Calculated properties

With r2SCAN+rVV10, we obtain for a Cl atom (bonded to W; Cl-W 2.27 Å; one of 2 alike) of intact adsorbed WCl5 on Mo(110), with half a layer of O in threefold hollows (2×1) (coverage 0.89 per nm²) (remark: partly dissociated, with a bond stretched by over 18%; at best metastable, as a reacted form is lower) a height above the adsorbate-free surface's top heavy atom of 3.8 Å. With rev-vdW-DF2//r2SCAN+rVV10, we obtain for the etch step *TiF + *F → TiF2(g) (the Ti is an adatom, and takes F from the terrace) on Ti(0001) with a terrace F density of 3.4 per nm² (A = 1.19 nm² per surface cell) (remark: not checked against measurements; its electronic state is in doubt; r2SCAN+rVV10's magnetism here may be an artefact) a reaction energy (to the adsorbed products, before desorption) of 0.19 eV and a reaction energy (to the adsorbed product in its lowest form found) of 0.07 eV. Calculations on rutile-phase GeO₂ (space group P42/mnm) with 2.08% of the O atoms replaced by F (1.5×10²¹ cm⁻³) (periodic dopants in the neutral charge state, lattice vectors of the r2SCAN-relaxed undoped host, spin-orbit effects omitted) with TASK on r2SCAN geometries (remark: not checked against measurements) yield a dopant scattering potential for electrons (rms matrix element times cell volume, between states 0.73 Å⁻¹ apart and 1.54 eV from the band edge) of 26 eV Å³. With B2GP-PLYP-D3(BJ)//ωB97X-D3(BJ), we obtain for the gas-phase dissociative electron attachment e⁻ + LaH(tBu)2 → LaH(tBu) + tBu⁻ (remark: not checked against measurements) a thermochemical threshold energy at 0 K of 2.62 eV. With r2SCAN+rVV10, we obtain for one Hf atom on suspended single-layer 1H-MoSe₂ with two adjacent Se2 double vacancies, each an empty column (at its landing site) (remark: this method missed its lab check) a distance from the sheet's mid-plane of 1.79 Å. Calculations on the reaction O-H* + TiBr4 → O-TiBr3* + HBr (first ligand exchange) on hydroxylated anatase TiO2(001), with 4.7 terminal OH per nm² (1.28 nm² cell) with transition-state theory on r2SCAN+rVV10 (remark: this method missed its lab check on barriers; a lower path may exist) yield a log10 of the rate of crossing the barrier in s⁻¹ (from the gas at 1 Torr, per free site, 100 °C) of 2.3, a log10 of the rate of crossing the barrier in s⁻¹ (from the gas at 1 Torr, per free site, 200 °C) of 1.8, a log10 of the rate of crossing the barrier in s⁻¹ (from the gas at 1 Torr, per free site, 300 °C) of 1.6 and a log10 of the rate of crossing the barrier in s⁻¹ (from the gas at 1 Torr, per free site, 400 °C) of 1.4. Calculations on the reaction of Si(NH₂)₂(OH)-N(SiH₃)₂ (cluster model of silicon nitride) with HO₂⁻ in water that cleaves the Si-N bond of the cluster while leaving the O-O bond of HO₂⁻ intact (3 added explicit waters, c(etchant) = 1 mol/L, along the associative path) with LC-ωPBE-D3(BJ)/SMD//B3LYP-D4 (remark: this method missed its lab check; in ωB97M-V/SMD it lies below a neighboring minimum, so is no barrier from that side) yield a Gibbs energy of the second transition state relative to the separated reactants (H transfer, 25 °C) of 45.3 kJ/mol. With HSE06 on r2SCAN geometries, we obtain for an O atom (bonded to 3 Ga; 3.35 Å from the defect) at an O vacancy holding one H (charge +1; as H on metal; the missing O was bonded to 3 Ga; nearest metals Ga at 1.9 Å, Ga at 2.0 Å, Ga at 2.4 Å, Ga at 2.8 Å and Ga at 3.6 Å) in amorphous Ga2O3 (remark: such values missed their lab check; a learned potential made the glass) a quadrupole coupling C_Q of ¹⁷O of 5.96 MHz. Calculations on a nearest-neighbor Ti_Zr–C_O pair in monoclinic zirconium(IV) oxide (P2₁/c, #14) (charge +4, at a 3-fold site of O, C1 symmetry, atom: the defect's C, with 2 O and 1 Ti as neighbours) with r2SCAN (remark: the structure may be metastable in r2SCAN) yield an on-site force constant (stiffest axis, with all other atoms held) of 61.9 eV/Å², an on-site force constant (middle axis, with all other atoms held) of 51.9 eV/Å² and an on-site force constant (softest axis, with all other atoms held) of 10.2 eV/Å². Calculations on an Auᵢ center in B-diniobium pentoxide with DD-RSH-CAM (remark: this charge state isn't settled) yield a distance from the Au atom to its nearest neighbour, O (charge +5) of 1.92 Å, a distance from the Au atom to its nearest neighbour, O (charge +3) of 1.96 Å and a distance from the Au atom to its nearest neighbour, O (charge +1) of 2.03 Å. Calculations on the reaction Rh(C2H4)2(Cp)* → Rh(C2H4)(Cp)* + C2H4* on Rh(100) with rev-vdW-DF2 (remark: this method missed its lab check; an adsorbate's ring lies on the surface, and has nearly left its metal; an earlier saddle may be higher) yield an activation barrier from the adsorbed reactant of 0.03 eV. Calculations on the gas-phase protolysis SiF(OCH3)3 + HF → SiF2(OCH3)2 + CH3OH with ωB97M-V//ωB97X-D3(BJ) yield a Eckart tunneling factor at the highest transition state (100 °C) of 1.2, a Eckart tunneling factor at the highest transition state (200 °C) of 1.1, a Eckart tunneling factor at the highest transition state (300 °C) of 1.1 and a Eckart tunneling factor at the highest transition state (400 °C) of 1.1. Calculations on thermal ALD of Ti5Si3 on Si/Ti-terminated Ti5Si3(0001) from Ti(CH3)2Cp2, then SiHCl3, then H2 (doses: 10 Pa for 2 s then 100 Pa for 10 s then 100 Pa for 10 s, with 5 s purges) with a mean-field microkinetic model on r2SCAN+rVV10//rev-vdW-DF2 (worse than guessing on published processes) (remark: this model missed its lab check; the model has no sink for the precursor's carbon, so any that stays limits growth; some by-products' volatility is assumed; saturation is unsure, as dense layers rebuild the surface; etching, with solid TiC favoured; that may be false, as this functional puts deposition too far uphill; the amount may depend on the film's assumed reach) yield a net Si growth per cycle (400 °C) of -3.4 atoms/nm² and a net Ti growth per cycle (400 °C) of -5.6 atoms/nm². Calculations on an O atom (bonded to 4 In; 3.82 Å from the defect) at an O vacancy holding one H (charge +1; as H on metal; the missing O was bonded to 2 In and 1 Ga; nearest metals Ga at 2.0 Å, In at 2.3 Å, In at 2.7 Å, Zn at 3.7 Å and Ga at 3.8 Å) in amorphous In-Ga-Zn oxide (In:Ga:Zn = 10:1:1) with HSE06 on r2SCAN geometries (remark: such values missed their lab check; a learned potential made the glass) yield a quadrupole coupling C_Q of ¹⁷O of -2.88 MHz. Calculations on the W/TiN/W sandwich with bcc (110) leads and ~5 Å of melt-quenched TiN (mean of 3 small-cell samples, bottom→top, close-packed rows parallel) with r2SCAN (remark: this method missed its lab check; a learned potential made the glass; the film has reacted with the leads) yield a rigid work of separation (at the weakest rigid cut) of 5.07 J/m² and a relaxed work of separation (at the weakest rigid cut) of 3.90 J/m². Calculations on an O atom (bonded to 2 In and 2 Zn; 3.16 Å from the defect) at an O vacancy with one H 2.4 Å away (charge -1; as H on metal; the missing O was bonded to 2 In and 2 Zn; the metals nearest to the vacant site are In at 1.8 Å, Zn at 2.2 Å, In at 2.4 Å, Zn at 2.4 Å and Zn at 3.5 Å) in non-crystalline In-Zn oxide of metal composition In:Zn = 1:2 with r2SCAN (remark: not checked against measurements; a learned potential made the glass; it may ionize in a larger cell; metals trap two of the electrons, and in HSE06 such forms are almost never as stable as charge +1; without the cell's charged background, about 0.2 eV higher per unit of positive charge; with the core hole its sign may differ) yield an initial-state O 1s binding-energy shift (relative to its element's mean in the defect-free film) of 0.43 eV and an initial-state O 1s binding-energy shift (relative to the same atom without the defect) of 0.17 eV. Calculations on the 14 non-hydroxyl O atoms (those within 4 Å of the defect) at two interstitial H from a split H2 (charge 0; as one H on metal and a hydroxyl; the metals nearest to either H are Zn at 1.9 Å, In at 1.9 Å, Ga at 2.4 Å, In at 2.5 Å and Zn at 3.2 Å) in InGaZnO₄ (amorphous, low density, 4.75 g/cm³) with r2SCAN (remark: not checked against measurements; a learned potential made the glass) yield a mean initial-state O 1s binding-energy shift (relative to the same atoms without the defect) of 0.13 eV. With PBEsol, we obtain for an anatase TiO₂ supercell of 8 formula units with 2 Ti replaced by Er and 1 O vacancy (most stable of the configurations tested, unstressed, P1 space group) (remark: not checked against measurements; the anatase cell is probably only metastable) a mean bond length of Er of 2.237 Å, a shortest bond of Er of 2.126 Å, an effective coordination number of Er of 6.4, a largest displacement of Er from its ideal site of 0.62 Å, a mean bond length of Ti of 1.894 Å and a shortest bond of Ti of 1.731 Å. With r2SCAN ΔSCF on HSE06 geometries, we obtain for a Ga atom (bonded to 4 O at 1.82 to 1.92 Å; 2.3 Å from the defect's centre; 1.2 Å into the amorphous InGaZnO4 from the interface) at an O vacancy with added H and F (charge +2; 0.6 Å into the amorphous InGaZnO4 from the interface) in a stack of amorphous InGaZnO₄ capped with amorphous Al₂O₃ (remark: atoms' shifts narrowly missed their lab check; one small model of the interface; includes a wider rearrangement of the stack; an unsure alignment) a core-level Ga 2p binding-energy shift (relative to the same atom without the defect) of 0.54 eV. With r2SCAN, we obtain for polar Pca21 HfO₂ containing 12.5 La atoms per 100 cation sites and 3.12 compensating vacancies per 100 O sites (dopants successively filling adjacent cation sheets normal to [001]) (mechanically free, Hf₂₈La₄O₆₂ cell, monodomain, long axis as 1, polarization as 3, sign of P taken from the fluorite reference) (remark: not checked against measurements; the polar phase is strongly distorted) a piezoelectric constant e33 of -0.91 C/m², a piezoelectric constant e31 of -0.68 C/m², a piezoelectric constant e32 of -0.88 C/m², a piezoelectric constant e15 of -0.03 C/m² and a piezoelectric constant e24 of 0.45 C/m². Calculations on the reaction Ge(OH)F₂-GeH₃ + OH⁻ (Ge-Ge cleavage, aqueous, Ge cluster model) (3 added explicit waters, c(etchant) = 1 mol/L, along the associative path) with ωB97M-V/SMD//B3LYP-D4 (remark: this method missed its lab check; ωB97M-V's barriers for Ge and SiGe are far above those from measured etch rates) yield a gas-phase electronic part of the Gibbs energy barrier at 25 °C of 104.4 kJ/mol, a continuum solvation part of the Gibbs energy barrier at 25 °C of 47.5 kJ/mol, a zero-point part of the Gibbs energy barrier at 25 °C of -21.4 kJ/mol, a thermal enthalpy part of the Gibbs energy barrier at 25 °C of -0.4 kJ/mol and an entropic (-TΔS) part of the Gibbs energy barrier at 25 °C of -1.5 kJ/mol. With HSE06 on r2SCAN geometries, we obtain for a Ga atom (bonded to 4 O at 1.81 to 1.90 Å) (the lower in coupling of 2 such) in non-crystalline Ga-Zn oxide of metal composition Ga:Zn = 2:1 (undefected host, quenched structure no. 8) (remark: such values missed their lab check; a learned potential made the glass) a quadrupole coupling C_Q of ⁷¹Ga of -9.6 MHz. Calculations on C_O + H near the interface of amorphous HfO₂ on amorphous InGaZnO₄ (d_int = 0.9 Å (in a-InGaZnO₄, from interface #1)) with HISS (remark: one site in one model; a metastable level in HSE06; the glass itself may hold the carrier; includes a wider rearrangement of the stack; an unsure charge correction; the same calculation in HSE06 missed its lab check) yield a transition level above valence band of amorphous InGaZnO4 (+4/+3) of 2.66 eV. With HSE06, we obtain for a nearest-neighbor Vac_B–O_N pair in hexagonal boron nitride (at the measured lattice, charge -1, spin 1/2, about C2v symmetry, nucleus: B with 3 N at 1.40 to 1.49 Å, 1.4 Å from the atom with the most spin, mean of 2 alike) a quadrupole coupling eQVzz/h of ¹¹B of 3.41 MHz, a field-gradient asymmetry η of 0.41, a net spin on the atom (in its Voronoi cell) of 0.011 electrons, a net s spin on the atom (in its PAW sphere) of 0.002 electrons and a net p spin on the atom (in its PAW sphere) of 0.003 electrons. Calculations on a Ga atom (neighbours O at 1.84, 1.88 and 1.92 Å; H at 1.53 Å; nearest metal In at 3.15 Å; 1.53 Å from the defect) at an O vacancy holding two H (charge 0; as two H on metals; the missing O was bonded to 1 In and 2 Ga; nearest metals Ga at 2.0 Å, Ga at 2.1 Å, In at 2.4 Å, In at 2.9 Å and Ga at 3.6 Å) in non-crystalline In-Ga oxide of metal composition In:Ga = 2:1 with r2SCAN (remark: not checked against measurements; a learned potential made the glass; with the core hole its sign may differ) yield an initial-state Ga 1s binding-energy shift (relative to its element's mean in the defect-free film) of 0.10 eV and an initial-state Ga 1s binding-energy shift (relative to the same atom without the defect) of -0.08 eV. Calculations on the reaction AlH(CH3)2* → Al(CH3)2* + H* on Al-terminated γ-TiAl(110) precovered with 8.8 Cl per nm² (lateral cell area: 1.37 nm²) with harmonic transition-state theory on optB88-vdW//rev-vdW-DF2 (remark: the same calculation in rev-vdW-DF2 missed its lab check on clean surfaces' barriers; the surface itself rearranges; the layer rearranges into a lower form than its reference; it may split as it lands; the layer has a lower arrangement that the search missed; counts from the reactant's rearranged layer; the top may be too high, as its layer is in a higher form than the reactant's; the search may have missed a lower arrangement of the layer; may include a further rebuilding of the surface; the layer is metastable) yield a log10 of the forward rate constant in s⁻¹ (200 °C) of 6.2, a log10 of the forward rate constant in s⁻¹ (300 °C) of 7.3 and a log10 of the forward rate constant in s⁻¹ (400 °C) of 8.1. With r2SCAN+rVV10, we obtain for the etch step (*N)SiCl3 + Cl2(g) → *NCl + SiCl4(g) (Cl2 breaking the last Si-N back bond; once the site has reacted with 2 HCl) on β-Si3N4(0001) with 6.0 Cl and 6.0 NH per nm² (1.50 nm² cell) (remark: includes the strain of a crowded layer) a zero-point correction to the activation barrier (from the adsorbed state) of -0.02 eV, a zero-point correction to the transition-state energy (relative to the separated reactants) of -0.01 eV, a zero-point correction to the adsorption energy before reaction of 0.01 eV and a zero-point correction to the reaction energy (from the separated reactants to the separated products) of 0.01 eV. Calculations on an atomic H adsorbate on Si-terminated t-WSi₂(112) with 14.5 preadsorbed Si/nm² (lateral cell area: 1.24 nm²) with RPBE//rev-vdW-DF2 (remark: the same calculation in rev-vdW-DF2 missed its lab check on clean surfaces; the surface itself rearranges; the search may have missed a lower arrangement of the layer) yield a formation energy (against H2(g)) of -0.63 eV and a change in adsorption energy from the clean surface (positive if weaker) of -0.11 eV. With r2SCAN+rVV10, we obtain for layered hexagonal Al₀.₇₅Sc₀.₂₅N with Hf donors on 6.25% of the cation sublattice and compensating metal-site vacancies on 2.08% of it, flat layers imposed (ε_xx = ε_yy = -2% referred to the wurtzite phase's (0001) plane, one SQS realization, Al₃₂Sc₁₂Hf₃N₄₈) a mean Bader charge of Al of 2.52 e, a mean Bader charge of Sc of 1.85 e, a mean Bader charge of Hf of 2.33 e and a mean Bader charge of N of -2.28 e. With PBE0-D3(BJ)//ωB97X-D3(BJ), we obtain for ReCl₅ + SiH₄ → Re(SiH₃)Cl₄ + HCl (silylation, gas phase) (remark: not checked against measurements; strong spin-orbit coupling is left out) a reaction enthalpy at 298 K of 22.3 kJ/mol. With PBEsol, we obtain for a 3-atom Zn cluster on θ-TaN(0001), with a full layer of NH in the places of the next N (lowest flat-lying form) (remark: an idealized termination) a shortest Zn-Zn distance within the cluster of 2.67 Å, a shortest distance to a surface H atom of 2.51 Å, a net Bader charge on the cluster of 0.05 e, a net Hirshfeld spin moment on the cluster of 0.0 μB and an adhesion energy against the free cluster frozen in this shape (positive if bound) of 0.46 eV. Calculations on SiCl₃F(ads) → SiCl₂F(ads) + Cl(ads) on C54-TiSi₂(131) (Si/Ti termination, a < b < c) with rev-vdW-DF2 (remark: this method missed its lab check) yield an activation barrier from the adsorbed reactant of 0.26 eV and an energy of the transition state relative to the gas-phase reactant of -0.50 eV.